First-principles data

* Pb2In2Se5 (P-3m1): rev-vdW-DF2 (remark: doubtful: the gap is so narrow that the bands may be crossed or inverted) computed smallest direct gap 0.297 eV
* Ca2HfGeO6 (P4/mmm): GGA-PBEsol crystallographic density D_x 5.888 g cm⁻³, average nearest-neighbor distance 2.059 Å, cell length a 3.964 Å, c-axis length 7.668 Å, ⟨d⟩ from the Hf site to its 6 NNs 2.002 Å
* As3 In4 P1 (R3m): PET-OMAD-S (machine-learned potential) volume per atom 27.5 Å^3/atom
* hafnium niobium oxide (HfNbO4) (P21/c): GGA-PBE shortest interatomic distance involving Nb 2.047 Å